Computed values

When AlTaO4 (aluminum tantalate) (space group No. 109) is calculated with HSE, the calculated least direct gap is 4.35 eV, the density is 7.32 g/cm³ and the energy above competing phases is 51 meV/atom. Experiment gives AlTaO4 (alumotantite, Pbcn) a density of 7.47 g/cm³.

We ran r²SCAN on Ti2VSi6 (space group No. 70) and found that its magnetic moment is 0.00 μB/atom.